Relaxed structures from a DFT study of the aqueous equilibrium [Cd(C3H4N2)(H2O)5]²⁺ + C3H4N2 ⇌ [Cd(C3H4N2)2(H2O)4]²⁺ + H2O; ligand, in any protonation state: imidazole

They can include metastable forms and fragments. Learned potentials proposed many of the starting structures.

A dissolved species (6 C, 1 Cd, 16 H, 4 N and 4 O atoms, charge +2, singlet), relaxed in B3LYP-D4 in a continuum of water:
31
pbc="F F F"
Cd -0.538 0.757 -0.107
C 1.271 -1.345 3.37
C 1.294 -0.456 2.323
N 0.048 -0.435 1.726
C -0.714 -1.293 2.393
N -0.007 -1.859 3.392
H 2.031 -1.65 4.083
H 2.113 0.161 1.963
H -1.756 -1.523 2.184
C 1.606 -2.157 -2.671
C 1.17 -1.651 -1.472
N 0.42 -0.515 -1.712
C 0.401 -0.335 -3.026
N 1.107 -1.309 -3.635
H 2.212 -3.024 -2.919
H 1.343 -2.021 -0.465
H -0.102 0.47 -3.558
O -2.714 -0.244 -0.276
O -1.631 2.333 1.349
O -1.34 2.296 -1.767
O 1.359 2.246 -0.017
H 1.517 2.583 0.879
H -1.476 3.252 1.079
H -3.414 0.354 0.03
H -0.795 3.099 -1.791
H -2.237 2.61 -1.57
H -0.364 -2.549 4.051
H -1.279 2.274 2.252
H -2.943 -0.446 -1.197
H 2.174 1.773 -0.25
H 1.245 -1.398 -4.641

A dissolved species (6 C, 1 Cd, 14 H, 4 N and 3 O atoms, charge +2, singlet), relaxed in B3LYP-D4 in a continuum of water:
28
pbc="F F F"
Cd -0.437 0.214 0.018
C -0.367 -3.499 2.351
C -0.46 -2.794 1.178
N -0.357 -1.444 1.463
C -0.205 -1.333 2.779
N -0.207 -2.556 3.342
H -0.398 -4.564 2.563
H -0.589 -3.159 0.163
H -0.094 -0.407 3.338
C 2.211 2.677 -2.464
C 1.401 2.468 -1.377
N 0.923 1.172 -1.423
C 1.431 0.606 -2.513
N 2.213 1.49 -3.162
H 2.773 3.546 -2.796
H 1.13 3.153 -0.577
H 1.257 -0.414 -2.85
O -2.578 1.153 0.042
O -0.065 1.958 1.636
O -1.29 -1.239 -1.711
H -0.506 1.764 2.478
H -1.523 -0.755 -2.519
H -2.559 2.123 0.069
H 2.72 1.303 -4.026
H 0.874 2.053 1.863
H -2.102 -1.703 -1.45
H -0.107 -2.744 4.339
H -3.089 0.93 -0.754

A dissolved species (6 C, 1 Cd, 18 H, 4 N and 5 O atoms, charge +2, singlet), relaxed in B3LYP-D4 in a continuum of water:
34
pbc="F F F"
Cd -0.09 -0.036 0.045
C 3.21 -2.891 -0.53
C 2.639 -1.646 -0.604
N 1.346 -1.719 -0.124
C 1.135 -2.98 0.235
N 2.242 -3.714 0.002
H 4.197 -3.257 -0.801
H 3.066 -0.713 -0.965
H 0.217 -3.383 0.656
C -3.038 3.095 0.985
C -2.412 1.895 1.21
N -1.457 1.699 0.23
C -1.501 2.757 -0.572
N -2.446 3.618 -0.143
H -3.834 3.612 1.514
H -2.582 1.169 2.001
H -0.88 2.924 -1.448
O 0.192 -0.036 2.562
O -1.488 -1.031 -1.873
O 0.866 0.962 -2.031
O 1.85 1.466 0.859
O -1.89 -1.603 0.841
H 0.988 0.275 -2.706
H 2.71 1.208 0.491
H -0.954 -1.553 -2.493
H -2.573 -1.147 1.356
H 0.991 0.519 2.515
H 2.338 -4.71 0.189
H 1.763 1.278 -1.837
H -1.902 -0.344 -2.42
H -2.677 4.506 -0.586
H 0.505 -0.899 2.873
H 1.743 2.399 0.613
H -2.274 -1.718 -0.046

A dissolved species (6 C, 1 Cd, 12 H, 4 N and 2 O atoms, charge +2, singlet), relaxed in B3LYP-D4 in a continuum of water:
25
pbc="F F F"
Cd 0.051 -0.388 0.422
C 2.721 3.02 -0.06
C 1.6 2.298 -0.376
N 1.564 1.169 0.424
C 2.64 1.206 1.207
N 3.356 2.311 0.937
H 3.116 3.955 -0.447
H 0.827 2.506 -1.11
H 2.916 0.467 1.957
C -3.061 -0.84 -2.587
C -1.973 -0.206 -2.045
N -1.594 -0.884 -0.9
C -2.433 -1.907 -0.751
N -3.328 -1.905 -1.755
H -3.656 -0.634 -3.472
H -1.444 0.678 -2.391
H -2.415 -2.642 0.051
O -0.9 -0.493 2.532
O 1.297 -2.313 0.712
H -1.815 -0.165 2.543
H 0.78 -3.063 1.053
H 4.225 2.575 1.4
H -4.077 -2.585 -1.874
H -0.429 0.044 3.19
H 2.031 -2.202 1.339

A dissolved species with 12 outer waters (6 C, 1 Cd, 40 H, 4 N and 16 O atoms, charge +2, singlet), relaxed in B3LYP-D4 in a continuum of water:
67
pbc="F F F"
Cd 0.237 -0.463 -0.745
C 1.7 -2.902 2.71
C 1.885 -2.057 1.641
N 0.685 -1.905 0.978
C -0.206 -2.642 1.632
N 0.371 -3.259 2.683
H 2.384 -3.277 3.467
H 2.791 -1.557 1.31
H -1.258 -2.745 1.376
C 2.581 -3.06 -3.532
C 2.144 -2.647 -2.298
N 1.259 -1.6 -2.46
C 1.161 -1.379 -3.763
N 1.946 -2.244 -4.442
H 3.27 -3.843 -3.839
H 2.403 -3.03 -1.314
H 0.546 -0.62 -4.242
O -1.792 -1.712 -1.094
O -0.826 0.919 0.951
O -0.528 1.149 -2.275
O 2.288 0.639 -0.368
H 2.326 1.323 0.336
H -0.653 1.88 0.823
H -2.48 -1.2 -0.611
H -0.235 2.081 -2.134
H -1.512 1.189 -2.308
H -0.104 -3.895 3.347
H -0.376 0.705 1.804
H -2.042 -1.632 -2.045
H 2.686 1.016 -1.192
H 2.046 -2.282 -5.454
O -2.598 -1.223 -3.703
H -2.92 -0.352 -3.377
H -1.817 -1.014 -4.238
O -0.85 -5.035 4.54
H -1.612 -4.673 5.02
H -1.185 -5.851 4.135
O 0.69 0.535 3.22
H 0.333 0.73 4.122
H 1.126 -0.33 3.279
O -3.287 1.071 -2.315
H -3.84 1.845 -2.496
H -3.458 0.811 -1.374
O -0.313 1.098 5.696
H -1.28 1.174 5.698
H -0.001 1.949 6.043
O 0.025 3.555 0.782
H -0.361 4.247 1.339
H 0.872 3.285 1.219
O 3.376 1.45 -2.724
H 2.906 0.957 -3.414
H 3.153 2.401 -2.889
O -3.342 0.134 0.222
H -2.524 0.479 0.65
H -4.046 0.092 0.909
O 0.226 3.765 -1.889
H 0.159 3.803 -0.899
H -0.452 4.373 -2.22
O 2.181 2.331 1.83
H 1.736 1.704 2.455
H 2.95 2.69 2.297
O 2.675 4.071 -3.054
H 3.228 4.674 -2.535
H 1.801 4.053 -2.591
O -5.397 -0.026 2.059
H -5.669 0.835 2.417
H -5.187 -0.558 2.843

A dissolved species with 12 outer waters (6 C, 1 Cd, 42 H, 4 N and 17 O atoms, charge +2, singlet), relaxed in B3LYP-D4 in a continuum of water:
70
pbc="F F F"
Cd 0.344 0.229 -0.166
C 3.842 -2.41 -0.611
C 3.199 -1.203 -0.747
N 1.881 -1.36 -0.368
C 1.731 -2.63 -0.01
N 2.895 -3.294 -0.145
H 4.869 -2.71 -0.803
H 3.589 -0.248 -1.086
H 0.811 -3.086 0.347
C -2.957 3.027 0.722
C -2.405 1.771 0.646
N -1.119 1.879 0.152
C -0.895 3.167 -0.067
N -1.984 3.888 0.268
H -3.933 3.373 1.05
H -2.839 0.81 0.905
H 0.022 3.601 -0.454
O 0.462 -0.235 2.361
O -0.726 -0.545 -2.296
O 1.339 1.635 -1.966
O 2.201 1.719 0.94
O -1.517 -1.36 0.418
H 1.254 1.316 -2.887
H 2.666 1.089 1.53
H -0.2 -0.284 -3.085
H -1.519 -1.768 1.307
H 1.41 -0.374 2.567
H 3.048 -4.297 0.063
H 2.266 1.934 -1.844
H -1.559 -0.018 -2.371
H -2.067 4.901 0.193
H -0.02 -1.042 2.649
H 1.803 2.393 1.544
H -1.678 -2.079 -0.224
O 0.545 0.642 -4.439
H -0.297 1.086 -4.719
H 0.912 0.215 -5.227
O -2.301 -0.349 4.882
H -3.253 -0.172 4.828
H -1.871 0.458 4.515
O 3.233 -0.322 2.561
H 3.772 -0.187 3.356
H 3.711 -0.979 2.03
O -4.385 -1.619 -2.474
H -3.598 -2.178 -2.268
H -4.993 -1.754 -1.732
O -1.988 -2.875 -1.9
H -1.404 -2.138 -2.214
H -1.625 -3.694 -2.269
O -1.901 1.759 -4.876
H -2.389 1.479 -4.068
H -1.919 2.728 -4.86
O -0.901 1.744 3.587
H -0.382 1.036 3.12
H -1.597 1.991 2.955
O 3.417 -6.033 0.403
H 3.197 -6.315 1.305
H 2.945 -6.659 -0.169
O -3.107 0.785 -2.566
H -3.679 -0.023 -2.503
H -3.32 1.331 -1.793
O -1.344 -2.168 3.084
H -1.764 -1.603 3.783
H -1.134 -3.016 3.503
O 1.084 3.527 2.705
H 0.343 2.999 3.083
H 0.655 4.266 2.248
O 3.839 2.489 -1.068
H 3.952 3.451 -1.098
H 3.332 2.309 -0.237
